r2SCAN gives monoclinic Al$_{3}$Mn$_{13}$Ti$_{8}$ (space group C2/m) a density of 5.68 g/cm3, a cohesive energy per atom of 3.94 eV/atom and a density of states at the Fermi energy of 0.76 per eV per atom. r2SCAN predicts that trigonal Ti$_{2}$Hf$_{2}$ScAuSrBa$_{5}$O$_{18}$ (space group P3m1) has a density of 6.89 g/cm3, an E$_{compound}$ − E$_{competing}$ phases of 34 meV per atom and a cohesive energy per atom of 6.19 eV/atom. r2SCAN+rVV10 gives triclinic NiAs$_{2}$S$_{4}$ (space group P$\bar{1}$) a density of 3.61 g/cm3, an E$_{compound}$ − E$_{competing}$ phases of 61 meV per atom and a cohesive energy per atom of 3.56 eV/atom. r2SCAN+rVV10 gives monoclinic VSI (space group P2$_{1}$/m) a density of 4.54 g/cm3, an E$_{compound}$ − E$_{competing}$ phases of 32 meV per atom and a cohesive energy per atom of 4.13 eV/atom. r2SCAN gives monoclinic ZrLa$_{2}$O$_{5}$ (space group C2/c) a density of 6.07 g/cm3, an E$_{compound}$ − E$_{competing}$ phases of 45 meV per atom and a cohesive energy per atom of 7.19 eV/atom. r2SCAN gives triclinic NiBa$_{2}$Ge$_{2}$P$_{5}$ (space group P1) a density of 4.47 g/cm3, an E$_{compound}$ − E$_{competing}$ phases of 79 meV per atom, a cohesive energy per atom of 3.99 eV/atom and a density of states at the Fermi energy of 0.26 per eV per atom. r2SCAN predicts that monoclinic TiYLaO$_{5}$ (space group P2$_{1}$/c) has a density of 5.09 g/cm3, an E$_{compound}$ − E$_{competing}$ phases of 62 meV per atom and a cohesive energy per atom of 7.02 eV/atom. r2SCAN+rVV10 gives monoclinic RhOSe (space group P2$_{1}$/c) a density of 7.74 g/cm3, an E$_{compound}$ − E$_{competing}$ phases of 257 meV per atom, a cohesive energy per atom of 4.30 eV/atom and a density of states at the Fermi energy of 0.45 per eV per atom. r2SCAN predicts that In2C (space group Pma2) has a density of 6.39 g/cm3, a cohesive energy per atom of 4.12 eV/atom and a density of states at the Fermi energy of 0.31 per eV per atom. r2SCAN gives trigonal Fe$_{2}$Mg$_{5}$O$_{8}$ (space group P$\bar{3}$m1) a density of 3.87 g/cm3, an E$_{compound}$ − E$_{competing}$ phases of 65 meV per atom and a cohesive energy per atom of 5.20 eV/atom. r2SCAN gives orthorhombic HfMg$_{3}$O$_{5}$ (space group Cmcm) a density of 6.17 g/cm3, an E$_{compound}$ − E$_{competing}$ phases of 75 meV per atom and a cohesive energy per atom of 6.03 eV/atom. r2SCAN+U gives monoclinic V$_{4}$CuO$_{11}$ (space group Cm) a density of 3.99 g/cm3 and an E$_{compound}$ − E$_{competing}$ phases of 34 meV per atom.